DFT results

BiSe2 (C2/m) by rev-vdW-DF2 → calculated band-gap energy 0.6 eV
Cr$_5$Si (Cmmm, No. 65), (131) face by DFT-r2SCAN → E$_{vac}$ − E$_F$ 4.7 eV